## C dangling bond (backed by three C, a C on a Si site of the top layer) with added O near the interface of SiO2 on the polar faces of 4H-SiC (model 4), d = 1.1 Å into 4H-SiC, interface 1: SiO2/Si-face 4H-SiC(0001)
TASK results
remark: one site in one model; a lower structure may be missing; the defect moves or rebonds away from this site; its depth differs with its charge; the same calculation in HSE06 missed its lab check
thermodynamic transition level ε(0/-1) relative to the 4H-SiC valence band maximum: 1.35 eV